Calculations on a (100)-oriented surface of barium iron tantalum oxide Ba₂FeTaO₆ [Fm-3m] (terminated by a half layer of Ba₂O₂, with FeTaO₄ beneath) with r2SCAN+U yield a position of filled surface states above the valence band edge of 0.19 eV and a direction-averaged surface stress (tensile positive) of 2.8 N/m. Calculations on the ReO3-type AlF₃ (110) surface (terminated by a half layer of F, with AlF beneath) with r²SCAN yield a position of filled surface states above the valence band edge of 2.08 eV and a direction-averaged surface stress (tensile positive) of -1.1 N/m. Calculations on the (101) surface of Rb2WS4 [Pnma] (ending in Rb over 2 S and S) with r2SCAN+rVV10 yield a position of filled surface states above the valence band edge of 0.19 eV and a direction-averaged surface stress (tensile positive) of 0.0 N/m. Calculations on the (010) surface of Ag3VSe2S2 [Cmm2] (ending in half a plane of Ag over S) with r2SCAN+rVV10 yield a position of filled surface states above the valence band edge of 0.38 eV and a direction-averaged surface stress (tensile positive) of 0.4 N/m. Calculations on a (101)-oriented surface of silver bismuth oxide Ag₄Bi₂O₅ [Pnna] (BiO-terminated, with O beneath) with r²SCAN yield a position of filled surface states above the valence band edge of 0.15 eV and a direction-averaged surface stress (tensile positive) of 0.1 N/m. Calculations on a (10-2)-oriented surface of strontium rhodium fluoride Sr₂RhF₇ [P2₁/c] (F-terminated, with 2 F, F and F beneath) with r²SCAN yield a position of filled surface states above the valence band edge of 0.42 eV and a direction-averaged surface stress (tensile positive) of 0.8 N/m. Calculations on the (100) surface of Tl2Zn(SO4)2·6H2O [P21/c] (ending in O over O and TlH) with r²SCAN yield a position of filled surface states above the valence band edge of 0.20 eV, a depth of empty surface states below the conduction band minimum of 0.12 eV and a direction-averaged surface stress (tensile positive) of 0.1 N/m. With r²SCAN, we obtain for a (100)-oriented surface of AgTeO₂(NO₃) [Pbcn] (O-terminated, with O and AgTeON beneath) a position of filled surface states above the valence band edge of 0.19 eV and a direction-averaged surface stress (tensile positive) of 0.0 N/m. With r²SCAN, we obtain for a (001)-oriented surface of barium fluoride BaF₃ [Pmmn] (terminated by 2 F, with Ba beneath) a position of filled surface states above the valence band edge of 0.12 eV and a direction-averaged surface stress (tensile positive) of 1.2 N/m. With r²SCAN, we obtain for the (011) surface of NbVO5 [Pnma] (ending in O over half a plane of O and V) a position of filled surface states above the valence band edge of 0.57 eV and a direction-averaged surface stress (tensile positive) of 0.8 N/m. Calculations on a (112)-oriented surface of potassium silver fluoride KAgF₄ [I4/mcm] (F-terminated, with 2 F beneath) with r²SCAN yield a position of filled surface states above the valence band edge of 0.33 eV and a direction-averaged surface stress (tensile positive) of -0.1 N/m. Calculations on the ZrGeO₄ (110) surface [I4₁/amd] (terminated by 2 O, with ZrGe beneath) with r²SCAN yield a position of filled surface states above the valence band edge of 0.29 eV, a depth of empty surface states below the conduction band minimum of 0.37 eV and a direction-averaged surface stress (tensile positive) of 2.9 N/m. Calculations on the orthorhombic Bi₂Se₃ (201) surface [Pnma] (Se-terminated, with Bi beneath) with r2SCAN+rVV10 yield a position of filled surface states above the valence band edge of 0.14 eV, a depth of empty surface states below the conduction band minimum of 0.16 eV and a direction-averaged surface stress (tensile positive) of 0.0 N/m. Calculations on the (010) surface of NaNd2IrO6 [P21/c] (ending in O over O) with r²SCAN (remark: 4f levels left out) yield a position of filled surface states above the valence band edge of 0.14 eV and a direction-averaged surface stress (tensile positive) of -0.3 N/m. Calculations on the α-Sr₃(PO₄)₂ (10-11) surface (terminated by a half layer of Sr, with Sr and O beneath) with r²SCAN yield a position of filled surface states above the valence band edge of 0.29 eV and a direction-averaged surface stress (tensile positive) of 0.6 N/m. Calculations on the KCoP₃O₉ (11-20) surface [P-6c2] (terminated by 2 O (out of 5 O), with a half layer of P₂O₄, O, P, 3 O (out of 5 O) and P beneath) with r2SCAN+U yield a position of filled surface states above the valence band edge of 0.21 eV, a depth of empty surface states below the conduction band minimum of 0.53 eV and a direction-averaged surface stress (tensile positive) of -0.2 N/m.